LaZnGa in Ima2, orthorhombic | PBEsol | V/N: 21.6 Å³ per atom